According to r2SCAN+rVV10, the reaction Ru(tmm)(CO)3 → C7H5O3Ru* + H* (by C-H scission; Ru(tmm)(CO)3 = tricarbonyl(trimethylenemethane)ruthenium) at a full inhibitor layer of 1,2,4-triazole (bound by triazole → C2H3N3*; 3.8 per nm²), less one molecule per cell, on bare Ru(0001) surface (slab cell with a surface area of 1.57 nm²) (remark: the inhibitors move aside, over an unknown barrier) has a reacting C-H distance at the transition state of 1.61 Å, a reacting H-Ru distance at the transition state of 1.62 Å and a reacting C-Ru distance at the transition state of 2.10 Å.